compound  space group  functional  remark  result
Pd3PtO2Cl4  C2/m  DFT (r2SCAN)  -  hole mass (harmonic mean over directions) 1.696 m_e; energy of mixing from Pd2OCl2 and Pt2OCl2 in the I41/amd structure -2.411 meV/atom
PbBiSbO6  P312  DFT (r2SCAN)  -  hole mass (harmonic mean over directions) 0.678 m_e; shear modulus (Hill average) 41.02 GPa; Young's modulus (Hill average) 107.8 GPa; energy of mixing from PbSb2O6 and PbBi2O6 in the P-31m structure 6.134 meV/atom; Poisson's ratio (Hill average) 0.314; longitudinal speed of sound in a polycrystal 4.467 km/s
RbAu2PSe4  I222  GAM  -  hole mass (harmonic mean over directions) 0.719 m_e
FrCuO2  Cmcm  TM  doubtful  hole mass (harmonic mean over directions) 3.776 m_e
Nb2Co2GaSb  I-42d, No. 122  r2SCAN+rVV10  -  hole mass (harmonic mean over directions) 0.567 m_e
Sc6InGaN8  C2, No. 5  DFT (r2SCAN)  -  hole mass (harmonic mean over directions) 0.587 m_e; energy of mixing from Sc3InN4 and Sc3GaN4 in the C2/c structure 7.708 meV/atom
ZnAl2SeTe3  P1  PBEsol+D3(BJ)  -  hole mass (harmonic mean over directions) 0.281 m_e
CaMgV4O10  Amm2, No. 38  hybrid DFT (HSE06)  doubtful  hole mass (harmonic mean over directions) 7.226 m_e